formula & case & functional & d(C_ads–Ru_surf), shortest [Å] & r(C–O) within the adsorbate [Å] \\
\hline
CO adsorbed on Ru(0001) precovered with 4.9 I per nm² & 1.02 nm² cell & rev-vdW-DF2 & 1.88 & 1.16 \\